Simulation summary

Q: What does r2SCAN+rVV10 with HSE06 band edges give for mercuric iodide (001)/Cu2CdSnTe4 (001)?
A: The valence offset (film less substrate) is -1.64 eV and the conduction offset (film less substrate) is -0.387 eV.

Task: estimate the r2SCAN+rVV10 with HSE06 band edges result for zirconium trisulfide (001)/ScNiSb (110), lattice match 2.
Answer: valence offset (film less substrate) -2.03 eV and conduction offset (film less substrate) -0.422 eV

Q: What does r2SCAN+rVV10 with HSE06 band edges give for MgAs4 (100)/germanium (110)?
A: The valence offset (film less substrate) is -0.973 eV and the conduction offset (film less substrate) is -0.242 eV.

Task: estimate the r2SCAN+rVV10 with HSE06 band edges result for cesium bromide (100)/indium phosphide (100), lattice match 2.
Answer: valence offset (film less substrate) -1.82 eV and conduction offset (film less substrate) 2.36 eV

Task: estimate the r2SCAN+rVV10 with HSE06 band edges result for zirconium triselenide (001)/zinc germanium phosphide (110).
Answer: valence offset (film less substrate) -0.522 eV and conduction offset (film less substrate) -1.44 eV

Q: What does r2SCAN+rVV10 with HSE06 band edges give for sodium sulfide (111)/magnesium fluoride (100), lattice match 2?
A: The valence offset (film less substrate) is 6.79 eV and the conduction offset (film less substrate) is 0.742 eV.

Task: estimate the r2SCAN+rVV10 with HSE06 band edges result for gallium phosphide (100)/cubic zinc sulfide (100), lattice match 2.
Answer: valence offset (film less substrate) 0.727 eV and conduction offset (film less substrate) -0.464 eV
Measurements on the interface of ZnS with GaP find a valence band offset of 0.83 eV (GaP's edge is the higher).

Q: What does r2SCAN+rVV10 with HSE06 band edges give for molybdenum diselenide (0001)/cadmium diphosphide (110)?
A: The valence offset (film less substrate) is -0.377 eV and the conduction offset (film less substrate) is -1.09 eV.

Task: estimate the r2SCAN+rVV10 with HSE06 band edges result for BiCuS2 (001)/rhombohedral copper aluminum oxide (01-12).
Answer: valence offset (film less substrate) 0.423 eV and conduction offset (film less substrate) -1.87 eV

Task: estimate the r2SCAN+rVV10 with HSE06 band edges result for zinc fluoride (110)/tin dioxide (110).
Answer: valence offset (film less substrate) -1.08 eV and conduction offset (film less substrate) 2.22 eV

Q: What does r2SCAN+rVV10 with HSE06 band edges give for R-3m RbNdO2(0001) on P63/mmc WSe2(0001) (remark: 4f levels left out)?
A: The valence offset (film less substrate) is 0.231 eV and the conduction offset (film less substrate) is 3.60 eV.

Q: What does r2SCAN+rVV10 with HSE06 band edges give for hexagonal boron nitride (0001)/silver molybdate (110)?
A: The valence offset (film less substrate) is -0.553 eV and the conduction offset (film less substrate) is 1.47 eV.